First-principles data

Q: What does AM05 give for monoclinic Hf4MgS8 (C2/m, monoclinic)?
A: The mean density of states in a window of roughly ±0.4 eV centred on EF is 0.343 states/eV per atom.

Task: estimate the DFT-PBEsol result for Mn substituting for Co in Ta2CrCo3 (R-3m) (1 in 12).
Answer: mean density of states in a window of roughly ±0.4 eV centred on EF 1.210 states/eV per atom

Task: estimate the DFT-HSE06 result for neutral hydrogen in an interstitial position in monoclinic IrSn4 (C2/m, monoclinic) (30-atom cell).
Answer: mean density of states in a window of roughly ±0.4 eV centred on EF 0.266 states/eV per atom

Q: What does DFT-r2SCAN give for germanium substituting for aluminum (next to 6 Al, 3 Mo and 3 Nb) in trigonal Al2C2Mo3Nb (P3m1, trigonal) (1 in 8)?
A: The mean density of states in a window of roughly ±0.4 eV centred on EF is 0.526 states/eV per atom.

Q: What does DFT-HSE06 give for a neutral niobium vacancy (site 2 of 2) in monoclinic C4Nb3Ti5 (Cm, monoclinic) (24-atom cell)?
A: The mean density of states in a window of roughly ±0.4 eV centred on EF is 0.393 states/eV per atom.

Q: What does HSEsol give for hexagonal Ni12Pt2Si7 (P-6, hexagonal) (remark: doubtful: it relaxed to a cell whose proportions differ from the given one's by over 8%)?
A: The mean density of states in a window of roughly ±0.4 eV centred on EF is 0.206 states/eV per atom.

Q: What does rVV10 give for a neutral niobium vacancy (site 2 of 2) in orthorhombic MoNb2S8V (Pmm2, orthorhombic) (24-atom cell)?
A: The mean density of states in a window of roughly ±0.4 eV centred on EF is 0.596 states/eV per atom, the net magnetic moment of the simulation cell (spin only) is 0.000 μ_B and the maximum local spin moment is 0.000 μ_B.

Task: estimate the r2SCAN+SOC result for neutral antisite scandium on the gallium sublattice in hexagonal Al3Ga2PtSc3 (P-62m, hexagonal) (27-atom cell) (remark: doubtful: the average over energy may be far from the value at the Fermi level itself, and can even change the other way).
Answer: mean density of states in a window of roughly ±0.4 eV centred on EF 0.443 states/eV per atom

Q: What does DFT-PBEsol give for aluminum substituting for nickel in tetragonal NiPdZn5 (P4/mmm, tetragonal) (1 in 4)?
A: The mean density of states in a window of roughly ±0.4 eV centred on EF is 0.337 states/eV per atom.

Q: What does DFT-PBEsol give for copper substituting for platinum in orthorhombic Pd6Pt2V (Fmmm, orthorhombic) (1 in 6)?
A: The mean density of states in a window of roughly ±0.4 eV centred on EF is 0.969 states/eV per atom.

Task: estimate the r2SCAN+SOC result for orthorhombic N3NbZr3 (Cmcm, orthorhombic).
Answer: mean density of states in a window of roughly ±0.4 eV centred on EF 0.445 states/eV per atom

Q: What does TM give for Ni substituting for Pd in PdTe2 (P-3m1) (1 in 9)?
A: The mean density of states in a window of roughly ±0.4 eV centred on EF is 0.472 states/eV per atom.

Q: What does LAK give for cubic Al4NP3 (Pm-3m, cubic)?
A: The mean density of states in a window of roughly ±0.4 eV centred on EF is 0.202 states/eV per atom.

Q: What does N12 give for tetragonal AuIn4Pd5 (P4/mmm, tetragonal)?
A: The mean density of states in a window of roughly ±0.4 eV centred on EF is 0.339 states/eV per atom.

Task: estimate the DFT-r2SCAN result for gallium substituting for zinc in rhombohedral AlPtY4Zn2 (R-3m, rhombohedral) (1 in 8).
Answer: mean density of states in a window of roughly ±0.4 eV centred on EF 0.508 states/eV per atom

Q: What does EV93 give for monoclinic Sn5Te6 (C2/m, monoclinic)?
A: The mean density of states in a window of roughly ±0.4 eV centred on EF is 0.496 states/eV per atom.

Task: estimate the DFT-PBEsol result for indium substituting for zinc (site 3 of 3) in orthorhombic CuGa3La2Zn4 (C222, orthorhombic) (1 in 12).
Answer: mean density of states in a window of roughly ±0.4 eV centred on EF 0.431 states/eV per atom

Q: What does DFT-PBEsol give for neutral antisite tin on the tellurium sublattice in rhombohedral AgSe3Sn2Te (R-3m, rhombohedral) (28-atom cell)?
A: The mean density of states in a window of roughly ±0.4 eV centred on EF is 0.347 states/eV per atom.

Task: estimate the rev-vdW-DF2 result for tetragonal CuPd2Sn (P4/mmm, tetragonal).
Answer: mean density of states in a window of roughly ±0.4 eV centred on EF 0.482 states/eV per atom

Q: What does DFT-PBEsol give for a neutral B interstitial in CoNi7 (P-6m2) (24-atom cell)?
A: The mean density of states in a window of roughly ±0.4 eV centred on EF is 1.433 states/eV per atom, the DOS spin polarization near EF is -64.89 %, the net magnetic moment of the simulation cell (spin only) is 16.24 μ_B and the maximum local spin moment is 1.772 μ_B.

Q: What does DFT-HSE06 give for Bi substituting for Ge (site 1 of 3) in Ba2MgAu3Ge4 (P-4m2) (1 in 16)?
A: The mean density of states in a window of roughly ±0.4 eV centred on EF is 0.311 states/eV per atom.

Task: estimate the DFT-r2SCAN result for antimony substituting for tellurium in tetragonal CuGa2Te4 (P-42m, tetragonal) (1 in 16).
Answer: mean density of states in a window of roughly ±0.4 eV centred on EF 0.374 states/eV per atom

Q: What does DFT-PBEsol give for cubic Ni2OTi4 (Fd-3m, cubic)?
A: The mean density of states in a window of roughly ±0.4 eV centred on EF is 1.094 states/eV per atom, the DOS spin polarization near EF is 1.64 % and the maximum local spin moment is 0.052 μ_B.

Q: What does DFT-PBEsol give for neutral antisite titanium on the niobium sublattice in orthorhombic Mo6NbTi (Amm2, orthorhombic) (32-atom cell)?
A: The mean density of states in a window of roughly ±0.4 eV centred on EF is 0.663 states/eV per atom.